DFT results

## bare Ru(0001) surface, ordered monolayer of the thiol C7H8S (R-SH → RS* + ½ H2, R = benzyl), packing density 3.17 molecules/nm², 1 per supercell
rev-vdW-DF2 results
remark: this kind of calculation missed its lab check; such tilts were far too large
inclination of the molecular tails to the surface normal: 63 deg